Simulation summary

| formula | system | theory | remark | O 1s binding energy (referenced to the vacuum level of the adsorbate-free surface, calibrated to one measured line) [eV] | ΔE_B(O 1s) relative to the substrate line [eV] |
|---|---|---|---|---|---|
| α-cristobalite SiO2(101) surface with 4.9 single silanol groups per nm² | surface O atom (bonded to Si, and to Hf of the adsorbate; 0.4 Å below the adsorbate-free surface's top heavy atom) beside the adsorbed product of the step O-Hf(C5H5)(NMe2)(OH)* + H2O → O-Hf(C5H5)(OH)2* + HNMe2 (earlier: HfCp(NMe2)3 binds at O-H and loses NMe2 as HNMe2, then H2O replaces the grafted group's NMe2 with OH, releasing HNMe2), coverage 0.61 per nm² | PBEsol ΔSCF on r2SCAN+rVV10 geometries | its lab check passed, but had no case like this; the product may have lower forms | 536.91 | -1.03 |